Simulation summary

## AlIn2Ga3As6 (P31m)
r2SCAN meta-GGA results
Γ-point frequency of the computational cell's topmost phonon branch: 362.5 cm-1
energy of mixing ΔE_mix (reference states: InGaAs2 and AlGaAs2, both in space group P3m1): -5.254 meV atom⁻¹

## Si
PET-MAD-S 1.6 (machine-learned potential) results
Γ-point frequency of the computational cell's topmost phonon branch: 510.1 cm-1

## SiC (P-6m2)
DFT (PBEsol) results
Γ-point frequency of the computational cell's topmost phonon branch: 887.5 cm-1

## cubic ZnCd3O4 (P-43m)
DFT (PBE) results
Γ-point frequency of the computational cell's topmost phonon branch: 470.1 cm-1
energy of mixing ΔE_mix (reference states: ZnO and CdO, both in space group F-43m): 13.26 meV atom⁻¹

## Ge
MACE-MPA-0 (machine-learned potential) results
Γ-point frequency of the computational cell's topmost phonon branch: 273.9 cm-1

## orthorhombic Hf4Sc2FeSb2 (Amm2)
MACE-MPA-0 (machine-learned potential) results
Γ-point frequency of the computational cell's topmost phonon branch: 204.6 cm-1
energy of mixing ΔE_mix (reference states: Sc6FeSb2 and Hf6FeSb2, both in space group P-62m): 79.01 meV atom⁻¹

## monoclinic GeSi5P8 (Pm)
PET-OMat-S (machine-learned potential) results
Γ-point frequency of the computational cell's topmost phonon branch: 531.8 cm-1

## orthorhombic Mg5Zn3 (Amm2)
SevenNet-l3i5 (machine-learned potential) results
Γ-point frequency of the computational cell's topmost phonon branch: 261.5 cm-1

## hexagonal Be3LaYAs4 (P-6m2)
WC results
remark: doubtful
Γ-point frequency of the computational cell's topmost phonon branch: 733.8 cm-1

## Sr4Hf3ZrO12 (P4/m)
MACE-MPA-0+D3(BJ) (machine-learned potential) results
Γ-point frequency of the computational cell's topmost phonon branch: 801.0 cm-1
energy of mixing ΔE_mix (reference states: SrHfO3 and SrZrO3, both in space group I4/mcm): 0.911 meV atom⁻¹

## trigonal Zn5CdS6 (P31m)
DFT (PBE) results
Γ-point frequency of the computational cell's topmost phonon branch: 318.8 cm-1
energy of mixing ΔE_mix (reference states: CdS and ZnS, both in space group P63mc): 6.332 meV atom⁻¹

## trigonal Al6AsNSb4 (P3m1)
PET-OMAD-S (machine-learned potential) results
Γ-point frequency of the computational cell's topmost phonon branch: 700.7 cm-1

## orthorhombic BaSrZr2O6 (Pmm2)
SevenNet-0 (machine-learned potential) results
Γ-point frequency of the computational cell's topmost phonon branch: 777.4 cm-1

## rhombohedral K2O6BrCl (R3m)
r2SCAN meta-GGA results
Γ-point frequency of the computational cell's topmost phonon branch: 942.2 cm-1
energy of mixing ΔE_mix (reference states: KO3Br and KO3Cl, both in space group R3m): 6.955 meV atom⁻¹

## beta-Y2Si2O7
DFT (PBEsol) results
Γ-point frequency of the computational cell's topmost phonon branch: 1067 cm-1

## rhombohedral InGaO3 (R3c)
DFT (PBEsol) results
Γ-point frequency of the computational cell's topmost phonon branch: 631.2 cm-1
energy of mixing ΔE_mix (reference states: In2O3 and Ga2O3, both in space group R-3c): 21.30 meV atom⁻¹